According to r2SCAN, an Al₂O₃(10-14) slab (#167) (corundum-type structure, 17.8 Å slab, relaxed in the 1×1 cell, a cut that shares one atomic plane's atoms between the two sides, with O outermost on both sides, for the O atom 0.73 Å below the outermost atom) has an out-of-plane displacement Δz from the bulk site (positive outward) of 0.05 Å, an in-plane shift Δr∥ from the bulk lattice site of 0.21 Å, a Bader charge of -1.65 e and a minimum O-Al distance of 1.812 Å.
According to r2SCAN, a defect pair of a Ge-for-Al substitution and a Ti-for-Al substitution in AlN (in its lowest form at each charge) (remark: not checked against measurements) has a V_rel (q = -1, EF = VBM) of 11.3 Å3, a relaxation volume for q = -1, EF at the CBM of 4.5 Å3, a gradient of formation energy against tensile biaxial strain, (001) plane, charge -1, p-type limit (EF at VBM) of -278 meV/%, a strain sensitivity of the defect formation energy under [100] uniaxial tensile stress, signed minimum over orientations (q = -1, Fermi level at VBM) of -103 meV/% and a formation energy change per unit tensile strain under [100] uniaxial stress, highest value over orientations, q = -1, EF at the valence band maximum of -97 meV/%.